First-principles data

We ran r2SCAN meta-GGA on Sr2CN2F2 (P-3m1, trigonal) and found that its E_form is -2.37 eV atom⁻¹.